Simulation summary

Zr3TaSe8 [P2/m]; SevenNet-0 (machine-learned potential) (remark: doubtful: it includes the strain energy of another functional's geometry); energy relative to the R-3m order 2.585 meV/atom
TiAg [Fd-3m]; EAM (force field); energy relative to the R-3m order 1.818 meV/atom